Computed values

* the transition state of the gas-phase oxidative addition Rh(Me-amd)(CO)2 + PH3 → RhH(Me-amd)(PH2)(CO)2, singlet path; Me-amd: N,N'-dimethylacetamidinate: ωB97X-D3(BJ) d(P–H) of the breaking bond 1.60 Å, order of the breaking phosphorus-hydrogen bond from Mayer analysis 0.63, Rh-P distance (forming bond) 2.50 Å, Mayer bond order of the incipient Rh···P bond 0.55, Rh-H distance (forming bond) 1.72 Å, Mayer bond order of the incipient Rh···H bond 0.37
* a-In-Ga-O (cation ratio In:Ga = 1:5), Ga atom (neighbours O at 1.85, 1.89, 1.93, 1.97 and 2.00 Å; nearest metal Ga at 2.91 Å), pristine structure from quench run 8: LAK ΔSCF on r2SCAN geometries (remark: not checked against measurements; a learned potential made the glass) ΔBE(Ga 2p) relative to the Ga mean in the defect-free film -0.01 eV